Relaxed structures from a DFT study of the gas-phase oxygen transfer IrH(CO)3 + N2O → IrH(O)(CO)3 + N2

They can include metastable forms and fragments. Learned potentials proposed many of the starting structures.

A free molecule (3 C, 1 H, 1 Ir and 4 O atoms, singlet), relaxed in ωB97X-D3(BJ):
9
pbc="F F F"
Ir 0.12 -0.204 0.144
C 0.165 0.744 1.866
O 0.202 1.233 2.882
C 0.302 -1.452 -1.366
O 0.418 -2.215 -2.189
C -0.382 1.329 -0.918
O -0.594 2.253 -1.554
H -1.469 -0.307 0.147
O 1.239 -1.381 0.987
